DFT results

LAK on r²SCAN geometries predicts that an H atom (of a hydroxyl; nearest O at 0.982 and 1.81 Å; its O has In at 2.10 Å (which has 5 O), In at 2.24 Å (6 O)) at interstitial H (charge -1; as a hydroxyl; nearest metals In at 2.5 Å, In at 2.5 Å, In at 2.8 Å, In at 3.0 Å and In at 3.1 Å) in amorphous In-Ga oxide (In:Ga = 3:1) (remark: such values missed their lab check, which had only other elements; a learned potential made the glass; it may ionize in a larger cell; metals trap two of the electrons, and in HSE06 such forms are almost never as stable as charge +1; includes a lasting rearrangement of the glass) has a quadrupole coupling C_Q of ²H of 0.237 MHz and a field-gradient asymmetry η of 0.11.

rev-vdW-DF2 predicts that an ordered monolayer of the alcohol C18H38O (R-OH → RO* + H*, R = octadecyl, H* on a surface anion) on pristine m-HfO$_{2}$(001) (Γ = 2.53 molecules nm⁻², 2/cell) (remark: this kind of calculation missed its lab check; such changes were mostly too negative) has a change in work function on coating (the step in the vacuum level, with no band bending) of -1.14 eV.